Computed values

Ho6Ni2Sn [Immm] / r²SCAN / states at the Fermi level per eV per atom of its element (Ho 5d) 0.85 / states at the Fermi level per eV per atom of its element (Ni 3d) 0.37 / states at the Fermi level per eV per atom of its element (Sn 5s) 0.034 / states at the Fermi level per eV per atom of its element (Sn 5p) 0.25
InNSnY4 [Cmcm, No. 63] / r²SCAN / states at the Fermi level per eV per atom of its element (Y 4d) 0.15 / states at the Fermi level per eV per atom of its element (In 5s) 0.005 / states at the Fermi level per eV per atom of its element (In 5p) 0.070 / states at the Fermi level per eV per atom of its element (Sn 5s) 0.004 / states at the Fermi level per eV per atom of its element (Sn 5p) 0.026 / states at the Fermi level per eV per atom of its element (N 2p) 0.007
Ga3Rh2Y3 [Cmcm, No. 63] / r²SCAN / states at the Fermi level per eV per atom of its element (Y 4d) 0.60 / states at the Fermi level per eV per atom of its element (Rh 4d) 0.34 / states at the Fermi level per eV per atom of its element (Ga 4s) 0.029 / states at the Fermi level per eV per atom of its element (Ga 4p) 0.53
Ag3La5 [P4/mmm, No. 123] / r²SCAN / states at the Fermi level per eV per atom of its element (La 5d) 1.16 / states at the Fermi level per eV per atom of its element (La 4f) 0.12 / states at the Fermi level per eV per atom of its element (Ag 4d) 0.073